Simulation summary

At the r2SCAN with HSE06 band edges level, a La5Si3 contact to Si(001), with Sn segregated at the interface (remark: this method failed its lab check) shows a Schottky barrier to the conduction band of 0.29 eV and a Schottky barrier to the valence band of 0.83 eV.